r2SCAN gives Mo2FeCo3 [P63/mmc] a Mo 4d contribution to N(E_F) in states per eV per Mo atom of 1.11, a Fe 3d contribution to N(E_F) in states per eV per Fe atom of 0.50 and a Co 3d contribution to N(E_F) in states per eV per Co atom of 1.02.